First-principles data

Calculations on Mo2CrMn in Fm-3m with r2SCAN yield a bulk modulus of 276 GPa.
With optB88-vdW, we obtain for Ta$_{2}$NbAl$_{5}$ in I4/mmm, No. 139 a formation energy of -0.29 eV per atom.
With MS0, we obtain for ZrVMoGa$_{4}$ in I-4m2, No. 119 (remark: doubtful: it includes the strain energy of another functional's geometry) a formation energy of -0.46 eV per atom.
With r2SCAN, we obtain for Rh$_{4}$NiAgAl$_{6}$ in C2/m, No. 12 a formation energy of -0.84 eV per atom.
With vdW-DF-cx, we obtain for SrPtGa in P2$_{1}$3, No. 198 (remark: doubtful: it includes the strain energy of another functional's geometry) a formation energy of -0.82 eV per atom.
Calculations on C46H44N6S2 in P-1 with SCC-DFTB+LJ (tight binding) (remark: doubtful) yield a hole mass (harmonic mean over directions) of 3.267 m_e.
With HSE06, we obtain for Na$_{2}$InBiBr$_{6}$ in R3, No. 146 a calculated band gap of 2.64 eV.
Calculations on Ba$_{3}$Sn$_{2}$Ge$_{2}$ in Immm, No. 71 with AM05 yield a density of states within about 0.2 eV of the Fermi level of 0.572 states/eV per atom.
With PBEsol, we obtain for TaNbMn$_{2}$Ni$_{4}$ in P4/mmm, No. 123 (+0.5% uniaxial strain along [001]) a volume of 12.2 Å³ per atom.
With r2SCAN, we obtain for In$_{3}$Ga$_{2}$As$_{5}$ in C2, No. 5 (-1.2% biaxial strain in the (100) plane) a volume of 25.7 Å³ per atom.
Calculations on CdSbSe$_{2}$Cl in C2/m, No. 12 (on the lattice of CdSbS2Cl) with HSE06 yield a bulk modulus of 45 GPa.
Calculations on IrCuZn$_{6}$ in Pmm2, No. 25 with HISS yield a calculated band gap of 0.00 eV.